ωB97M-V/C-PCM//B3LYP-D4 with no outer waters predicts that the aqueous equilibrium [Ga(H2O)6]³⁺ + C7H6N2 ⇌ [Ga(C7H6N2)(H2O)5]³⁺ + H2O (ligand, in any protonation state: benzimidazole) (remark: the same calculation in ωB97M-V/SMD missed its lab check) has a decadic logarithm of the complexation constant at 25 °C of 7.5. r2SCAN-D4/SMD//B3LYP-D4 with no outer waters predicts that the aqueous equilibrium [Mn(H2O)6]²⁺ + NH3 ⇌ [Mn(NH3)(H2O)6]²⁺ (remark: the same calculation in ωB97M-V/SMD missed its lab check; the method's mean absolute error on like measurements is 8.8 log units) has a decadic logarithm of the complexation constant at 25 °C of 0.4. PBE0-D3(BJ)/SMD//B3LYP-D4 with no outer waters gives the addition of one C2H4NO2⁻ ligand to [Co(C2H4NO2)(H2O)4]⁺ in water to form neutral [Co(C2H4NO2)2(H2O)2] with loss of 2 H2O (ligand, in any protonation state: glycinate) (remark: the same calculation in ωB97M-V/SMD missed its lab check; the method's mean absolute error on like measurements is 8.8 log units) a decadic logarithm of the complexation constant at 25 °C of 10.1. PBE0-D3(BJ)/SMD//B3LYP-D4 with 12 explicit outer waters gives the complexation equilibrium [Fe(H2O)6]²⁺ + CH2N5⁻ ⇌ [Fe(CH2N5)(H2O)5]⁺ + H2O in water (ligand, in any protonation state: 5-aminotetrazolate) (remark: the same calculation in ωB97M-V/SMD missed its lab check; the method's mean absolute error on like measurements is 2.2 log units) a decadic logarithm of the complexation constant at 25 °C of 4.1. r2SCAN-D4/SMD//B3LYP-D4 with no outer waters gives the complexation equilibrium [Pd(H2O)4]²⁺ + C3H3N2⁻ ⇌ [Pd(C3H4N2)(OH)(H2O)2]⁺ + H2O in water (ligand, in any protonation state: imidazole) (remark: the same calculation in ωB97M-V/SMD missed its lab check; the method's mean absolute error on like measurements is 8.8 log units) a decadic logarithm of the complexation constant at 25 °C of 33.8. PBE0-D3(BJ)/SMD//B3LYP-D4 with 12 explicit outer waters gives the aqueous complexation reaction [Pb(H2O)6]2+ + NH2OH = [Pb(NH2OH)(H2O)5]2+ + H2O (ligand, in any protonation state: hydroxylamine) (remark: the same calculation in ωB97M-V/SMD missed its lab check; the method's mean absolute error on like measurements is 2.2 log units) a decadic logarithm of the complexation constant at 25 °C of 3.1. ωB97M-V/SMD//B3LYP-D4 with no outer waters gives the aqueous equilibrium [Fe(H2O)6]³⁺ + NCS⁻ ⇌ [Fe(NCS)(H2O)5]²⁺ + H2O (ligand, in any protonation state: thiocyanate) (remark: this method missed its lab check; the method's mean absolute error on like measurements is 8.1 log units) a decadic logarithm of the complexation constant at 25 °C of 10.8 and a standard Gibbs energy of reaction (Δ_rG°) at 25 °C of -61.8 kJ/mol. LC-ωPBE-D3(BJ)/SMD//B3LYP-D4 with no outer waters gives the aqueous equilibrium [Cu(H2O)6]²⁺ + C3H4N2 ⇌ [Cu(C3H4N2)(H2O)5]²⁺ + H2O (ligand, in any protonation state: pyrazole) (remark: the same calculation in ωB97M-V/SMD missed its lab check; the method's mean absolute error on like measurements is 8.8 log units) a decadic logarithm of the complexation constant at 25 °C of 5.8. ωB97M-V/SMD//B3LYP-D4 with 12 explicit outer waters plus a DLPNO-CCSD(T) correction found without them predicts that the complexation equilibrium [Sn(H2O)5]²⁺ + C3H2O4²⁻ ⇌ [Sn(C3H2O4)(H2O)2] + 3 H2O in water (ligand, in any protonation state: malonate) (remark: the same calculation in ωB97M-V/SMD missed its lab check; the method's mean absolute error on like measurements is 2.3 log units) has a decadic logarithm of the complexation constant at 25 °C of 8.1. ωB97M-V/SMD//B3LYP-D4 with no outer waters predicts that the aqueous equilibrium [MnCl2(H2O)4] + Cl⁻ ⇌ [MnCl3(H2O)2]⁻ + 2 H2O (remark: this method missed its lab check; the method's mean absolute error on like measurements is 8.1 log units) has a decadic logarithm of the complexation constant at 25 °C of 6.4 and a standard Gibbs energy of reaction (Δ_rG°) at 25 °C of -36.7 kJ/mol. ωB97M-V/C-PCM//B3LYP-D4 with no outer waters predicts that the aqueous equilibrium [Ni(H2O)6]²⁺ + NO3⁻ ⇌ [Ni(NO3)(H2O)5]⁺ + H2O (ligand, in any protonation state: nitrate) (remark: the same calculation in ωB97M-V/SMD missed its lab check) has a decadic logarithm of the complexation constant at 25 °C of 5.4. r2SCAN-D4/SMD//B3LYP-D4 with no outer waters predicts that the aqueous equilibrium [Cu(NH3)2]⁺ + NH3 ⇌ [Cu(NH3)3]⁺ (remark: the same calculation in ωB97M-V/SMD missed its lab check; the method's mean absolute error on like measurements is 8.8 log units) has a decadic logarithm of the complexation constant at 25 °C of 0.0. LC-ωPBE-D3(BJ)/SMD//B3LYP-D4 with no outer waters predicts that the reaction of [Mo(H2O)6]³⁺ with H2PO4⁻ in water to give [Mo(H2PO4)(H2O)5]²⁺ and H2O (ligand, in any protonation state: phosphate) (remark: the same calculation in ωB97M-V/SMD missed its lab check; the method's mean absolute error on like measurements is 8.8 log units) has a decadic logarithm of the complexation constant at 25 °C of 10.5. ωB97M-V/SMD//B3LYP-D4 with no outer waters predicts that the aqueous complexation reaction [Pd(NH3)(H2O)3]2+ + NH3 = [Pd(NH3)2(H2O)2]2+ + H2O (remark: this method missed its lab check; the method's mean absolute error on like measurements is 8.1 log units) has a decadic logarithm of the complexation constant at 25 °C of 13.2 and a standard Gibbs energy of reaction (Δ_rG°) at 25 °C of -75.1 kJ/mol. ωB97M-V/C-PCM//B3LYP-D4 with no outer waters gives [Ru(H2O)6]^3+ + C3H2O4^2- = [Ru(C3H2O4)(H2O)4]^+ + 2 H2O (aqueous) (ligand, in any protonation state: malonate) (remark: the same calculation in ωB97M-V/SMD missed its lab check) a decadic logarithm of the complexation constant at 25 °C of 41.6. ωB97M-V/SMD//B3LYP-D4 with 12 explicit outer waters plus a DLPNO-CCSD(T) correction found without them predicts that [Al(H2O)6]^3+ + NH2OH <=> [Al(NH2OH)(H2O)5]^3+ + H2O (aqueous) (ligand, in any protonation state: hydroxylamine) (remark: the same calculation in ωB97M-V/SMD missed its lab check; the method's mean absolute error on like measurements is 2.3 log units) has a decadic logarithm of the complexation constant at 25 °C of 4.2.